{"formula": "Al2LuSi2", "sg": "P-3m1", "xc": "DFT-r2SCAN", "volume [Å³ per atom]": 19}
{"formula": "HgCu2GeTeS2Se", "sg": "Cm", "xc": "DFT (LDA)", "density of states within about 0.4 eV of the Fermi level [states/eV per atom]": 0.149}